Calculated properties

compound	space group	system	theory	computed widest gap near the Fermi level [eV]	computed gap between filled and empty levels [eV]
cubic SiC2N4	Pn-3m, no. 224	substitutional chlorine impurity at the nitrogen site, site fraction 1/16	DD-r2SCANH	7.176	7.176